r2SCAN predicts that NaZn13-type BaCu13 has a bulk elastic modulus of 111 GPa.
r2SCAN gives La3YS4 (C2/m) an imaginary part of the interband dielectric function at 3 eV of 1.8 and an imaginary part of the interband dielectric function at 5 eV of 3.9.
r2SCAN gives YCuC (C2/m) an average Bader charge of Y of 1.75 e, an average Bader charge of Cu of -0.57 e and an average Bader charge of C of -1.17 e.
r2SCAN gives orthorhombic YFe4Si2 (yttrium iron silicide) (Pnnm, #58) a N_4d(EF) of Y in states/(eV·Y atom) of 0.42, a N_3d(EF) of Fe in states/(eV·Fe atom) of 0.41 and a N_3p(EF) of Si in states/(eV·Si atom) of 0.28.
r2SCAN gives monoclinic intermetallic Ca5Ir2Zn5 (C2/m, #12) a wavelength of the reflectance dip of 430 nm and a reflectance at the dip minimum of 47 %.
r2SCAN predicts that Ti2FeCoIr2In2 (P-4m2) has a size of the spin moment per iron atom with spin-orbit interaction included of 2.56 Bohr magnetons and a size of the spin moment per cobalt atom with spin-orbit interaction included of 1.59 Bohr magnetons.
r2SCAN predicts that tetragonal Ca2Pd3Ge4Si (P-4m2, #115) has a wavelength of the reflectance dip of 480 nm and a reflectance at the dip minimum of 44 %.
r2SCAN+U predicts that Fe2Ti3W(PO4)6 (P1) has an energy separation to the next valence band of the same spin of 0.21 eV and an energy offset to the valence-band maximum of the other spin channel of 2.49 eV.